Formula	Symmetry	System	Theory	Work function [eV]
thorium carbide Th$_2$C	R$\bar{3}$m	(0001) surface	vdW-DF3-opt2	3.67